Computed values

Co₁₅Ni₂Pd [P3̄1m, No. 162] by DFT (r2SCAN) → ΔEf 0.04 eV per atom
MnGeSi₂N₅ [Cm, No. 8] by DFT (r2SCAN) → ΔEf -0.63 eV per atom
Rb3Na2SiP3 [Cmce] by LAK → magnetic moment per atom 0.00 μB per atom
BiSiTe3 [R-3] by r²SCAN+rVV10 → ΔEf -0.22 eV per atom
BeMn8SiB10O24Te2 [P-4] by r²SCAN+U → atomic volume 11.2 Å^3/atom
beryllium dibromide [Pmc2₁, No. 26] by rev-vdW-DF2 → ΔEf -1.01 eV per atom; vs observed: BeBr2 (Ibam): formation enthalpy = -84.5 kcal/mol, or -1.22 eV/atom (298 K)
Nb₂FeC [R3̄m, No. 166] by DFT-PBEsol → shear modulus 83 GPa, modulus of elasticity 217 GPa
PbTa₄O₁₁ [R32, No. 155] by r²SCANh → ΔEf -2.92 eV per atom
Ti6Cr6Ge3SiSb2 [P-6] by DFT (r2SCAN) → shear modulus 80 GPa, modulus of elasticity 195 GPa
germanous oxide [P2₁/c, No. 14] by r²SCAN+rVV10 → ΔEf -1.27 eV per atom; vs observed: GeO (phase not stated): formation enthalpy = -261.9 kJ/mol (298.15 K, brown form)
Al4WO8 [P21/c] by hybrid DFT (HSE06) → ΔEf -2.82 eV per atom
Ni₃Fe₅AlCr₃O₁₅N [Cm, No. 8] by DFT (r2SCAN) → decomposition energy (negative if stable) 23 meV/atom
Mn₂Ta₉S₆ [P6̄2m, No. 189] by r²SCAN+rVV10 → max. atomic moment 0.90 μB, magnetization 0.00 T, magnitude of the spin polarization at the Fermi level 0.00 %, ferromagnetic stabilization energy relative to the lowest competing magnetic order -7 meV per magnetic atom
Sc₄ZrN₂ [R3m, No. 160] by DFT (r2SCAN) (remark: the magnetic order is undecided) → magnetic moment per atom 0.04 μB per atom
Na₉Fe₄Mo₅O₂₄(PO₄) [R3m, No. 160] by r²SCAN+U → shear modulus 28 GPa, modulus of elasticity 74 GPa
K₃SbTe₃Se [R3m, No. 160] by G₀W₀@r²SCAN (with r²SCAN's spin-orbit coupling added) → calculated smallest direct gap from G0W0 with spin-orbit coupling 1.75 eV, calculated ΔEg (direct minus fundamental, SOC-corrected G0W0) 0.00 eV
Sr₃Zr₂O₇ [I4/mmm, No. 139] by hybrid DFT (HSE06) → calculated band gap 4.75 eV
brownmillerite-type Ca₂MnFeO₅ by r²SCAN+U → incompressibility 134 GPa
Co3MoN4 [P-43m] by DFT (r2SCAN) → decomposition energy (negative if stable) 85 meV/atom, total DOS at the Fermi energy 0.07 per eV per atom
CsMnAs [P4/nmm, No. 129] by r²SCAN+rVV10 → volumetric mass density 5.16 g/cm^3, decomposition energy (negative if stable) -134 meV/atom, cohesive energy per atom 3.11 eV per atom
CaLaThB₃N₆ [P1̄, No. 2] by an optimally tuned hybrid with spin-orbit coupling → calculated band gap 3.59 eV
FeCoRhSbAs₄ [Cc, No. 9] by r²SCAN+rVV10 → atomic volume 16.8 Å^3/atom
Sr₃Co₂O₆ [R3̄c, No. 167] by r²SCAN+U → volumetric mass density 5.69 g/cm^3, decomposition energy (negative if stable) -8 meV/atom
Ca₅VP₄ [C2/m, No. 12] by DFT (r2SCAN) → atomic volume 24.8 Å^3/atom
LaYIrO₅ [C2/m, No. 12] by DFT (r2SCAN) → ΔEf -2.69 eV per atom
InWN₃ [Pna2₁, No. 33] by DFT (r2SCAN) → volumetric mass density 8.71 g/cm^3, decomposition energy (negative if stable) 95 meV/atom, cohesive energy per atom 5.17 eV per atom
Fe₂TiGa [I4/mmm, No. 139] by DFT (r2SCAN) → incompressibility 127 GPa
ReBO₄ [I4₁/amd, No. 141] by hybrid DFT (HSE06) → calculated Eg (direct) 1.34 eV, volumetric mass density 8.27 g/cm^3, decomposition energy (negative if stable) 275 meV/atom
V₃As₂O₉ [P2₁, No. 4] by r²SCAN+U → magnetic moment per atom 0.21 μB per atom
Ti5Mn4Ga [P4/mmm] by DFT-PBEsol → volumetric mass density 6.63 g/cm^3, decomposition energy (negative if stable) 5 meV/atom, total DOS at the Fermi energy 0.78 per eV per atom
B₅C₂N₅ [P3m1, No. 156] by DFT (r2SCAN) → incompressibility 396 GPa
B3AsO6 [R3] by the RPA on formation and cohesion (on r²SCAN's orbitals) (remark: from grey As) → formation energy in the random phase approximation -2.26 eV per atom